First-principles data

When a neutral B atom on Si's site in H-terminated 3C-SiC(001)-(2×1) (in-plane supercell area 1.52 nm²) is calculated with rev-vdW-DF2//r2SCAN+rVV10 (remark: r2SCAN+rVV10 missed its lab check; a carrier lies partly on the slab's underside; includes a rearrangement of the surface; may include the trapping of the dopant's carrier), the E_seg, 9th → 3rd layer, under a dimer row (negative if favorable) is 0.10 eV.